{"formula": "ordered Sn0.2Ge0.8Te", "sg": "Cm", "xc": "MACE-MPA-0 (machine-learned potential)", "remark": "without LO-TO splitting", "maximum zone-center phonon frequency (no LO-TO splitting) [cm-1]": 166}
{"formula": "ordered Ge0.25Si0.75C", "sg": "Pmm2", "xc": "PET-MAD-S 1.6 (machine-learned potential)", "remark": "without LO-TO splitting", "maximum zone-center phonon frequency (no LO-TO splitting) [cm-1]": 842}